Simulation summary

r²SCAN+rVV10 run on hydroxylated α-cristobalite SiO2(101) (single silanols, 4.9 OH/nm²), C atom (in a molecule with no bond to the surface; bonded to H and 2 C; one of 5 alike) of intact adsorbed benzaldehyde, surface coverage 0.61 nm⁻² finished: bonded C–H distance = 1.08 Å, d_min(C–C) = 1.38 Å, maximum C–C bond length = 1.40 Å, height above the topmost non-hydrogen atom of the adsorbate-free surface = 1.6 Å
HSE06 ΔSCF on r²SCAN+rVV10 geometries run on a-InGaZnO4 with OH coverage of 6.9 nm⁻², C atom (in C2H6Al; bonded to 3 H and Al; one of 2 alike) of reacted AlMe3 (split into C2H6Al (on O) and CH3 (on Ga)), surface coverage 0.86 nm⁻² (remark: not checked against measurements; one small patch, and a learned potential made the glass; the surface is metastable, as it has a lower form; other products may be lower) finished: C 1s core-level shift with respect to C bound to 3 H and Al in gaseous TMA = -1.20 eV
r2SCAN meta-GGA run on the bcc Nb(110) / fcc Cu(111) junction, listed from the bottom up, matched at 10:14 surface cells, strained by up to 1.6%, each crystal's close-packed rows turned from the last one's by 9° (remark: this method missed its lab check; an idealized interface) finished: interfacial work of adhesion, Cu overlayer on Nb = 3.29 J/m2
r²SCAN on HSE06 geometries run on 4H-SiC [P63mc], Al on Si's site next to interstitial H, 4H polytype, charge -1, spin 1/2, on the quasi-cubic site of Si, about Cs symmetry, nucleus: C with 3 Si at 1.85 to 1.87 Å, 1 Al at 1.99 Å and 1 H at 2.06 Å, 2.06 Å from the atom with the most spin, mean of 2 alike (remark: this charge is never the stable one; in a test radical the isotropic part was over 25% off the all-electron value) finished: A_iso(¹³C) = 40.4 MHz, dipolar part of the ¹³C hyperfine interaction, (A∥ − A_iso)/2 = 5.67 MHz
r²SCAN-D4/SMD//B3LYP-D4 with no outer waters run on aqueous conversion of [Ge(C6H4O2)(OH)2(H2O)] (trigonal bipyramidal, singlet, ligand bound by 2 phenolic O) to [Ge(C6H4O2)(OH)2] (tetrahedral, singlet, ligand bound by 2 phenolic O), balanced by liquid water; ligand, in any protonation state: catecholate (remark: not checked against measurements) finished: ΔG° at 25 °C = 14.0 kJ mol⁻¹
RPBE//rev-vdW-DF2 run on the reaction CH3C(CH2)OH* → CH3C(CH)OH* + H* on Al/Rh-terminated RhAl(110) (remark: not checked against measurements) finished: energy change of the surface reaction, each species adsorbed on its own = 0.02 eV
rev-vdW-DF2 run on (100) face of bare copper, ordered monolayer of the phosphonic acid C12H27O3P (R-PO(OH)2 → RPO3* + H2, R = dodecyl), molecules packed at 4.51 per nm², 2 to a cell finished: n(gauche) for the tail bonds = 0 per cell, mean number of surface anchoring bonds = 4 per molecule, avg. bond length, adsorbate O to substrate Cu = 1.97 Å
HSE06-D3(BJ)//r²SCAN+rVV10 run on hydroxylated monoclinic HfO2(-111), with 2.3 terminal OH and 2.3 bridging OH per nm², reaction O-H* + Si2Cl6 → O-Si(SiCl3)Cl2* + HCl (first ligand exchange; SiCl3 = trichlorosilyl), 1.31 nm² cell (remark: r2SCAN+rVV10 missed its lab check on barriers; a higher saddle may lie on the way; the saddle may be that of another motion) finished: activation energy from an intermediate = 0.88 eV, transition-state energy relative to the separated reactants = -1.67 eV, activation energy of the reverse reaction starting from an intermediate = 1.55 eV, overall activation energy, largest rise from any state to a later one, with desorption included = 1.39 eV
PBE0-D3(BJ) run on gaseous [WO2Cl2]2 finished: molecular dipole moment = 0.00 D, E(HOMO) = -9.49 eV, theoretical HOMO-LUMO energy gap = 4.97 eV, vibrational zero-point energy = 52.5 kJ mol⁻¹, S° at T = 298 K = 492 J/(mol K), harmonic frequency of the strongest IR band = 745 cm^-1
r2SCAN meta-GGA run on a-InGaO (In:Ga = 1:5), H atom (neighbours Ga at 1.59 Å (which has 4 O); nearest O at 2.51 and 2.52 Å) at an O vacancy holding two H (charge 0; as two H on metals; the missing O was bonded to 1 In and 3 Ga; nearest metals Ga at 2.1 Å, Ga at 2.1 Å, In at 2.3 Å, Ga at 2.8 Å and In at 3.5 Å) (remark: such values missed their lab check, which had only other elements; a learned potential made the glass) finished: ²H quadrupolar coupling constant (C_Q) = 0.064 MHz, electric-field-gradient (EFG) asymmetry η = 0.05
ωB97M-V/SMD//B3LYP-D4 run on second transition state in the aqueous cleavage of the B-N bond of B(OH)2-NHBH2 (a cluster model of boron nitride) by acid hydrolysis with H3O⁺, 3 further explicit waters, etchant at 1 mol/L, associative path; at this point: H transfer finished: B–N(leaving group) Wiberg bond index = 0.69, net atomic charge of the boron centre from intrinsic atomic orbitals = 0.89 e, q_IAO(leaving N) = -0.81 e
GGA-PBEsol run on Σ61 (650)[001] symmetric tilt grain boundary in fcc Ir (remark: not checked against measurements; the work of separation may be too high; may not be converged) finished: work of separation (W_sep) = 5.41 J/m2
harmonic transition-state theory on rev-vdW-DF2 run on decomposition of adsorbed Co(CH3NC(CH3)NCH2)(Me-amd) to adsorbed Co(Me-amd) and adsorbed CH3NC(CH3)NCH2 on the Co/Si-terminated (100) surface of CoSi, Me-amd: N,N'-dimethylacetamidinate (remark: this method missed its lab check on barriers; no saddle, and the path may rise further) finished: log10 of the forward rate constant in s⁻¹ at 200 °C = 7.9, log10 of the forward rate constant in s⁻¹ at 300 °C = 8.7, log10 of the forward rate constant in s⁻¹ at 400 °C = 9.3, log10 of the site-normalized backward rate constant in s⁻¹ at unit coverages, 300 °C = 8.6
r2SCAN meta-GGA run on Y,F-codoped polar orthorhombic HfO2 (Pca2₁) with Y on 12.5% of cation sites and F on 6.25% of anion sites, unstressed, one Hf28Y4O60F4 SQS, uniform polarization inversion, polar → tetragonal → reversed polar (remark: the same calculation in r2SCAN+rVV10 missed its lab check; real films switch at far lower fields) finished: ideal coercive field from the steepest point of the switching energy profile, forward = 17.8 MV/cm, intrinsic coercive field for backward switching, from the steepest slope of the energy path = 14.5 MV/cm
HSE06 hybrid DFT run on interstitial F in non-crystalline Ga2O3, site of a twofold-coordinated fluoride anion at charge -1, F–Ga distances of 2.03 and 2.08 Å, Fermi energy at the conduction band edge, with respect to ½F2 (remark: a learned potential made the glass; not checked against measurements; one site in one model) finished: formation energy at charge -1 = -3.47 eV
HSE06-D3(BJ)//r²SCAN+rVV10 run on LaF3 (0001) surface, reaction LaI2* + F* + SiI4(g) → LaI3* + SiFI3(g) at a top La atom (originally bonded to 9 F), surface area of 1.33 nm² per cell (remark: not checked against measurements) finished: energy change on ligand uptake = -0.75 eV
transition-state theory on RPBE run on isolated Au adatom at the A step of stepped Ni(111) (square microfacet) (remark: the same calculation in r2SCAN+rVV10 missed its lab check on barriers; only a scale, as the barrier is under 3 kT) finished: intralayer hop rate per path on the terrace, 25 °C = 6e+10 s⁻¹, intralayer hop rate per path on the terrace, 100 °C = 1e+11 s⁻¹, intralayer hop rate per path on the terrace, 250 °C = 2e+11 s⁻¹, intralayer hop rate per path on the terrace, 400 °C = 2.8e+11 s⁻¹
r²SCAN-D4//ωB97X-D3(BJ) run on gas-phase dissociative ionization e⁻ + tBuNHNH2 → CH3C(CH2)(CH3)NHNH2⁺ (rearranged) + H + 2 e⁻, parent molecule: tert-butylhydrazine finished: thermochemical threshold at 0 K = 8.85 eV
PBEsol + Landauer transport run on bcc Nb(110) / bcc W(110) junction, stack given from the bottom up, maximum strain 2.1%, parallel close-packed rows (remark: the same calculation in r2SCAN missed its lab check; an idealized interface) finished: specific resistance (resistance × area) = 1.24 fΩ m², mean reflection coefficient for electrons arriving from the bottom Nb layer = 73.7 %, mean electron reflection probability for incidence from the upper W = 44.5 %, Landauer conductance per unit area = 0.4783 ×10¹⁵ S/m²
r²SCAN+rVV10//rev-vdW-DF2 run on cleavage of hydrogen from surface-bound HCO, with CO and H both staying adsorbed, on C54-TiSi2(111) terminated by silicon (remark: the same calculation in rev-vdW-DF2 missed its lab check; no saddle was found on the path) finished: maximum energy along the proposed reaction path, relative to the adsorbed reactant = 0.75 eV
PBE0-D3(BJ)//ωB97X-D3(BJ) run on gas-phase dissociative electron attachment e⁻ + AlCl2(OtBu) → AlCl2⁻ + OtBu (remark: not checked against measurements) finished: thermochemical threshold at 0 K = 2.45 eV
r²SCAN+rVV10 run on 5-atom Rh cluster on the bare α-MoO3(010) surface, most stable of the structures adsorbed flat finished: closest Rh···Rh contact within the cluster = 2.54 Å, shortest interatomic distance to O in the surface = 1.93 Å, net Bader charge of the cluster = 2.47 e, net spin magnetization of the cluster by Hirshfeld partitioning = 2.7 μ_B, metal–support adhesion energy of the whole cluster, with the free cluster held in its adsorbed shape (positive if bound) = 9.29 eV
r2SCAN meta-GGA run on Si-doped Rh Σ5 (210)[001] symmetric tilt grain boundary (fcc), solute concentration at the boundary of 1 atom/0.81 nm² (remark: not checked against measurements; the host has moments that may be an artifact) finished: free-surface segregation energy, ΔE_seg^FS, relative to substitutional solute in bulk Rh, for the lowest-energy site on either fracture surface (negative = segregation favored) = -1.15 eV
HSE06 hybrid DFT run on α-beryllium monoxide, Be-site Cu, chemical potentials referenced to the elemental phases (remark: not checked against measurements) finished: defect formation energy at mid-gap = 5.33 eV, energetically most favorable charge state, Fermi level halfway between VBM and CBM = -1 e, defect formation energy ΔH_D,q (q = +1, E_F = E_V) = 4.89 eV, defect formation energy ΔH_D,q (q = 0, E_F = E_V) = 5.94 eV, defect formation energy ΔH_D,q (q = -1, E_F = E_V) = 10.11 eV, defect formation energy ΔH_D,q (q = -3, E_F = E_V) = 28.67 eV